| formula | system | method | remark | initial-state O 1s core-level binding energy shift relative to the O average in the defect-free film [eV] | initial-state oxygen 1s core-electron binding energy minus that of the same atom without the defect [eV] |
|---|---|---|---|---|---|
| amorphous InGaZnO4 (cooled at 270 K/ps) | O atom (bonded to 1 In and 3 Zn; 2.89 Å from the defect) at interstitial H (charge -1; as a hydroxyl; nearest metals Ga at 2.4 Å, In at 2.5 Å, Zn at 2.6 Å, In at 2.7 Å and Zn at 2.7 Å) | r2SCAN | not checked against measurements; a learned potential made the glass; it may ionize in a larger cell; metals trap two of the electrons, and in HSE06 such forms are almost never as stable as charge +1; includes a lasting rearrangement of the glass; without the cell's charged background, about 0.2 eV higher per unit of positive charge; with the core hole its sign may differ | -0.08 | 0.41 |